First-principles data

HI adsorbed on Mo(110) precovered with 10.7 O per nm² (1.12 nm² cell) was studied in RPBE//rev-vdW-DF2 (remark: the same calculation in rev-vdW-DF2 missed its lab check on clean surfaces; an adsorbed state may be short-lived; the layer has a lower arrangement that the search missed), where its change in adsorption energy from the clean surface (positive if weaker) equals 0.08 eV.

Ni(CO)4* on Al/Ni-terminated NiAl(110) precovered with 5.3 CH3/nm² (lateral cell area: 0.94 nm²) was studied in RPBE//rev-vdW-DF2 (remark: the same calculation in rev-vdW-DF2 missed its lab check on clean surfaces; the layer rearranges into a lower form than its reference; it binds differently on the clean surface), where its change in adsorption energy from the clean surface (positive if weaker) equals -0.40 eV.

Within optB88-vdW//rev-vdW-DF2, Co(CH2CHCH2)(CO)3 on Co/Si-terminated CoSi(100) with 14.1 preadsorbed Si atoms per nm² (lateral cell area: 1.56 nm²) (remark: the same calculation in rev-vdW-DF2 missed its lab check on clean surfaces; an adsorbed state may be short-lived; it binds differently on the clean surface) is found to have a change in adsorption energy from the clean surface (positive if weaker) of 1.20 eV.

HCHO(ads) on Ru(0001) with an initial EtCp coverage of 1.9 per nm² (lateral cell area: 1.59 nm²) was studied in optB88-vdW//rev-vdW-DF2 (remark: the same calculation in rev-vdW-DF2 missed its lab check on clean surfaces; the clean surface's cell may differ in width), where its change in adsorption energy from the clean surface (positive if weaker) equals 0.01 eV.

the O adatom on Cp-covered Rh(111) (1.9 Cp nm⁻²) (lateral cell area: 1.57 nm²) was studied in RPBE//rev-vdW-DF2 (remark: the same calculation in rev-vdW-DF2 missed its lab check on clean surfaces; the clean surface's cell may differ in width), where its change in adsorption energy from the clean surface (positive if weaker) equals 0.06 eV.

atomic H adsorbed on Ni/Si-terminated NiSi(111) precovered with 1.3 (Cp) per nm² (1.54 nm² cell) was studied in rev-vdW-DF2 (remark: this method missed its lab check on clean surfaces; the clean surface's cell may differ in width), where its change in adsorption energy from the clean surface (positive if weaker) equals -0.02 eV.

Ni(CH2CHCH2)Cp adsorbed on Si-terminated NiSi2(111) precovered with 5.2 I per nm² (lateral cell area: 1.15 nm²) was studied in rev-vdW-DF2 (remark: this method missed its lab check on clean surfaces; it binds differently on the clean surface), where its change in adsorption energy from the clean surface (positive if weaker) equals 0.71 eV.

Within r2SCAN+rVV10//rev-vdW-DF2, Ta(CH3O)5(ads) on Al3Ta(110) (Al-term., 7.5 CH3/nm² preadsorbed) (lateral cell area: 1.86 nm²) (remark: the same calculation in rev-vdW-DF2 missed its lab check on clean surfaces; an adsorbed state may be short-lived; it binds differently on the clean surface) is found to have a change in adsorption energy from the clean surface (positive if weaker) of 3.13 eV.

Within rev-vdW-DF2, the H2 adsorbate on Ir(111) precovered with acetylacetonate (acac) at an areal density of 1.9 nm⁻² (1.61 nm² cell, acac: acetylacetonate) (remark: this method missed its lab check on clean surfaces; an adsorbed state may be short-lived; the clean surface's cell may differ in width) is found to have a change in adsorption energy from the clean surface (positive if weaker) of -0.05 eV.

C2 adsorbed on Al/Sc-terminated Al3Sc(111) precovered with 13.8 Al per nm² (1.16 nm² cell) was studied in optB88-vdW//rev-vdW-DF2 (remark: the same calculation in rev-vdW-DF2 missed its lab check on clean surfaces; the surface itself rearranges), where its change in adsorption energy from the clean surface (positive if weaker) equals 0.42 eV.

Within optB88-vdW//rev-vdW-DF2, Al(acac)(CH3) adsorbed on Al-terminated θ-CuAl2(001) precovered with 10.9 O per nm² (1.46 nm² cell, acac: acetylacetonate) (remark: the same calculation in rev-vdW-DF2 missed its lab check on clean surfaces; the surface itself rearranges; the layer rearranges into a lower form than its reference; the layer has a lower arrangement that the search missed; may include a further rebuilding of the surface; it binds differently on the clean surface) is found to have a change in adsorption energy from the clean surface (positive if weaker) of -0.04 eV.

CH on the Si-precovered (7.3 atoms nm⁻²), Si-terminated tetragonal MoSi2(112) surface (lateral cell area: 1.24 nm²) was studied in r2SCAN+rVV10//rev-vdW-DF2 (remark: the same calculation in rev-vdW-DF2 missed its lab check on clean surfaces; the surface itself rearranges; the search may have missed a lower arrangement of the layer), where its change in adsorption energy from the clean surface (positive if weaker) equals 0.33 eV.

Si2H6 on Si-terminated C54 TiSi2(111) with preadsorbed N(CH3)2 (3.7 nm⁻²) (lateral cell area: 1.36 nm²) was studied in rev-vdW-DF2 (remark: this method missed its lab check on clean surfaces; an adsorbed state may be short-lived; it may split as it lands; it binds differently on the clean surface), where its change in adsorption energy from the clean surface (positive if weaker) equals 0.25 eV.

Co(CO)3(NO) adsorbed on silicon-terminated CoSi2(111) after deposition of 16.1 at./nm² of silicon (lateral cell area: 1.12 nm²) was studied in RPBE//rev-vdW-DF2 (remark: the same calculation in rev-vdW-DF2 missed its lab check on clean surfaces; it binds differently on the clean surface), where its change in adsorption energy from the clean surface (positive if weaker) equals 0.37 eV.